* double perovskite Ca2GaTaO6: DFT-HSE06 ε∞ 3.96, frequency of the lowest Γ-point optical mode 98 cm⁻¹, wavenumber of the highest vibrational mode at the Brillouin zone center with TO–LO splitting 838 cm⁻¹